We ran revPBE0 on a neutral mercury antisite on the zinc site (next to 2 S and 2 Se) in ordered Hg0.5Zn0.5S0.75Se0.25 (Pm) (32 atoms/cell) and found that its calculated largest energy gap near the Fermi level is 2.017 eV and its calculated HOMO-LUMO energy gap ΔEHL is 2.017 eV.

We ran PBEsol on the (001) surface of LaAuS2 (Pmma) (17.3 Å film) and found that its ionisation energy is 4.30 eV.

When the (11-20) surface plane of Au4LaBa (P6/mmm) (9.5 Å thick layer) is calculated with SOGGA, the workfunction is 3.40 eV.

We ran LAK on the (010) surface plane of ordered Si0.5Ge0.5 (P21/m) (film thickness: 3.9 Å, termination: H) and found that its ionisation energy is 5.22 eV.

When SnAg4La5 (P4/mmm) is calculated with PET-OMat-S (machine-learned potential), the compression modulus is 48 GPa.

We ran r2SCAN+D3(BJ) on a 2D sheet of VZr3Te8 (R-3m) (1-layer) (remark: doubtful: the cells may be in different spin or electronic states, so their differences needn't come from the stated change) and found that its spin polarization ratio near the Fermi energy is 64.36 % and its maximum local spin moment is 1.984 μB.

We ran r2SCAN+rVV10 on chlorine at the sulfur position (site 4 of 4) in SnW2S4Se2 (P1) (site fraction 1/16) and found that its calculated largest energy gap near the Fermi level is 0.244 eV and its calculated HOMO-LUMO energy gap ΔEHL is 0.000 eV.

We ran rVV10 on a 2D sheet of ordered GaSe0.75S0.25 (Pmc21) (number of layers: 2) (remark: doubtful) and found that its electron affinity (EA) is 4.60 eV.